DFT results

crystal, case, theory, remark, highest harmonic vibrational frequency of the guest (sheet fixed) [cm⁻¹], "guest harmonic frequency ω (mode 2 in descending order, sheet held rigid) [cm⁻¹]"
"single O2 molecule on a free-standing h-BN monolayer containing a ten-atom hole of two fused rings, with one H on each of its 8 rim atoms", "the relaxed defect's two sides differ, and one is called the upper, at the transition state for passing through", r2SCAN+rVV10, the molecule can also react with the sheet, 1625, 122